DFT results

Task: estimate the HISS result for MgVO3 (Cmcm) (remark: doubtful).
Answer: theoretical widest gap near the Fermi level 5.393 eV

Task: estimate the vdW-DF-C09 result for TiTa2(110) surface (I4/mmm) (7.0-Å-thick slab).
Answer: density of states within about 0.2 eV of the Fermi level 1.610 states/eV per atom

Q: What does LDA give for a Cd atom occupying a Mn lattice site in Zr2TiMnS6 (R3) (1/4 substitution)?
A: The density of states within about 0.4 eV of the Fermi level is 0.498 states/eV per atom, the spin polarisation near the Fermi level is -16.75 %, the net spin moment of the cell is 10.98 μB and the largest spin moment on one atom is 4.023 μB.

Q: What does r²SCAN give for B3AlNAs2P (Amm2)?
A: The shear modulus (Hill average) is 119.1 GPa, the Young's modulus (Hill average) is 282.1 GPa, the energy of mixing from B3AlNP3 and B3AlNAs3 in the Amm2 structure is 34.91 meV/atom, the Poisson's ratio (Hill average) is 0.184, the longitudinal speed of sound in a polycrystal is 8.599 km/s and the transverse speed of sound in a polycrystal is 5.350 km/s.

Task: estimate the r²SCAN result for a Cu atom occupying a Ni lattice site in Sr2NiSi3 (Pmm2) (1/4 substitution).
Answer: lattice constant a 3.965 Å, lattice constant b 4.711 Å, lattice constant c 7.155 Å, mean distance from the doped site to its 3 nearest neighbours 2.335 Å and change in volume per atom 0.471 %

Q: What does vdW-DF-cx give for a neutral B vacancy in alpha-CaB2H8 (Fddd) (44-atom cell, from the pure elements) (remark: doubtful: it includes the strain energy of another functional's geometry)?
A: The formation energy is 2.88 eV.

Task: estimate the BEEF-vdW result for Hf2TiOs (P4/mmm).
Answer: theoretical band gap 0.00 eV

Task: estimate the PBEsol+SOC result for BaSrAg6In (P3m1).
Answer: density of states within about 0.4 eV of the Fermi level 0.428 states/eV per atom

Q: What does HISS give for Cs3VO2S2(100) surface (Imm2) (9.8-Å-thick slab)?
A: The ionization energy is 5.39 eV.

Task: estimate the HSE06 result for Nb6Mo5Pt(001) surface (Immm) (20.3-Å-thick slab) (remark: doubtful: it includes the strain energy of another functional's geometry).
Answer: surface energy 3.23 J/m2

Q: What does r²SCAN give for the (010) surface of Ca2AlGeAs (P21/m) (8.5 Å film)?
A: The theoretical band gap is 0.58 eV.

Task: estimate the HSE06 result for Bi substituting for Sb in Ti6CSb (R-3) (1 in 4).
Answer: substitution energy 1.04 eV